Calculated properties

Task: estimate the r²SCAN result for an In atom (bonded to 6 O; 3.94 Å from the defect) at interstitial H (charge +1; as a hydroxyl; nearest metals In at 2.6 Å, In at 2.7 Å, In at 2.7 Å, In at 2.8 Å and In at 2.8 Å) in amorphous oxide of In and Zn in the atomic ratio 5:1 (remark: such values missed their lab check, which had only other elements; a learned potential made the glass).
Answer: C_Q (e²qQ/h) of ¹¹⁵In -240 MHz and asymmetry parameter of the nuclear quadrupole interaction 0.63

Task: estimate the r2SCAN with semicore states result for an In atom (bonded to 6 O at 2.06 to 2.61 Å) in amorphous In-Ga-Zn oxide (In:Ga:Zn = 10:1:1) (defect-free, quenched sample 5) (remark: such values missed their lab check, which had only other elements; a learned potential made the glass).
Answer: C_Q (e²qQ/h) of ¹¹⁵In 272 MHz

Task: estimate the r2SCAN with semicore states result for an In atom (bonded to 5 O at 2.09 to 2.21 Å) in amorphous-phase In2O3 (quenched sample no. 6, free of defects) (remark: such values missed their lab check, which had only other elements; a learned potential made the glass).
Answer: C_Q (e²qQ/h) of ¹¹⁵In 358 MHz

Q: What does r²SCAN give for an In atom (bonded to 6 O; 3.97 Å from the defect) at an O vacancy (charge +2; the missing O was bonded to 2 Ga and 2 Zn; nearest metals Ga at 2.1 Å, Zn at 2.2 Å, Zn at 2.5 Å, Ga at 2.6 Å and Ga at 3.4 Å) in a-InGaZnO (In:Ga:Zn = 1:2:1) (remark: such values missed their lab check, which had only other elements; a learned potential made the glass)?
A: The C_Q (e²qQ/h) of ¹¹⁵In is 270 MHz and the asymmetry parameter of the nuclear quadrupole interaction is 0.42.

Q: What does r2SCAN with semicore states give for an In atom (bonded to 5 O at 2.06 to 2.19 Å) in amorphous oxide of In and Ga in the atomic ratio 2:1 (quenched sample no. 4, free of defects) (remark: such values missed their lab check, which had only other elements; a learned potential made the glass)?
A: The C_Q (e²qQ/h) of ¹¹⁵In is -170 MHz.

Q: What does r2SCAN with semicore states give for an In atom (bonded to 5 O at 2.10 to 2.24 Å) in amorphous In-Ga oxide (In:Ga = 3:1) (defect-free, quenched sample 7) (remark: such values missed their lab check, which had only other elements; a learned potential made the glass; the sign means little, as η is near 1)?
A: The C_Q (e²qQ/h) of ¹¹⁵In is -265 MHz.

Task: estimate the r²SCAN result for an In atom (with a share of the trapped electrons; neighbours O at 2.12, 2.18, 2.20 and 2.26 Å; nearest metal In at 2.92 Å; 3.71 Å from the defect) at interstitial H (charge -1; as a hydroxyl; nearest metals In at 2.5 Å, In at 2.5 Å, In at 2.5 Å, Ga at 2.9 Å and Ga at 3.1 Å) in amorphous oxide of In and Ga in the atomic ratio 1:2 (remark: such values missed their lab check, which had only other elements; a learned potential made the glass; metals trap two of the electrons, and in HSE06 such forms are almost never as stable as charge +1; includes a lasting rearrangement of the glass).
Answer: C_Q (e²qQ/h) of ¹¹⁵In -195 MHz and asymmetry parameter of the nuclear quadrupole interaction 0.78

Q: What does LAK on r2SCAN geometries give for an In atom (bonded to 5 O at 2.09 to 2.35 Å) in amorphous oxide of In and Zn in the atomic ratio 1:1 (quenched sample no. 6, free of defects) (remark: such values missed their lab check, which had only other elements; a learned potential made the glass)?
A: The C_Q (e²qQ/h) of ¹¹⁵In is -129 MHz.

Q: What does LAK on r2SCAN geometries give for an In atom (bonded to 6 O; 3.70 Å from the defect) at an O vacancy with one H 2.6 Å away (charge -1; as H on metal; the missing O was bonded to 2 In and 1 Ga; the metals nearest to the vacant site are Ga at 1.6 Å, In at 1.9 Å, In at 2.0 Å, Ga at 3.6 Å and In at 3.7 Å) in amorphous oxide of In and Ga in the atomic ratio 1:1 (remark: such values missed their lab check, which had only other elements; a learned potential made the glass; metals trap two of the electrons, and in HSE06 such forms are almost never as stable as charge +1; the sign means little, as η is near 1)?
A: The C_Q (e²qQ/h) of ¹¹⁵In is -154 MHz.

Q: What does HSE06 on r2SCAN geometries give for an In atom (with a share of the trapped electrons; neighbours O at 2.09, 2.23, 2.28 and 2.32 Å; nearest metal Zn at 3.12 Å; 2.8 Å from the defect) at interstitial H (charge -1; as a hydroxyl; nearest metals In at 2.4 Å, In at 2.6 Å, Zn at 2.7 Å, Zn at 2.7 Å and In at 2.8 Å) in amorphous oxide of In and Zn in the atomic ratio 2:1 (remark: such values missed their lab check, which had only other elements; a learned potential made the glass; it may ionize in a larger cell; metals trap two of the electrons, and in HSE06 such forms are almost never as stable as charge +1)?
A: The C_Q (e²qQ/h) of ¹¹⁵In is -178 MHz and the asymmetry parameter of the nuclear quadrupole interaction is 0.85.

Q: What does HSE06 on r2SCAN geometries give for an In atom (bonded to 4 O; to 5 O without the defect; 2.07 Å from the defect) at an O vacancy with one H 3.2 Å away (charge -1; as H on metal; the missing O was bonded to 2 In, 1 Ga and 1 Zn; the metals nearest to the vacant site are Ga at 1.5 Å, In at 1.9 Å, In at 2.1 Å, Ga at 3.7 Å and In at 3.8 Å) in a-InGaZnO (In:Ga:Zn = 4:1:1) (remark: such values missed their lab check, which had only other elements; a learned potential made the glass; it may ionize in a larger cell; metals trap two of the electrons, and in HSE06 such forms are almost never as stable as charge +1; includes a lasting rearrangement of the glass; the sign means little, as η is near 1)?
A: The C_Q (e²qQ/h) of ¹¹⁵In is 360 MHz.

Q: What does LAK on r2SCAN geometries give for an In atom (bonded to 6 O; 3.96 Å from the defect) at an O vacancy holding one H (charge +1; as H on metal; the missing O was bonded to 2 In, 1 Ga and 1 Zn; nearest metals Ga at 1.9 Å, Zn at 2.1 Å, In at 2.3 Å, In at 2.7 Å and In at 3.2 Å) in amorphous In-Ga-Zn oxide (In:Ga:Zn = 3:2:1) (remark: such values missed their lab check, which had only other elements; a learned potential made the glass)?
A: The C_Q (e²qQ/h) of ¹¹⁵In is -158 MHz.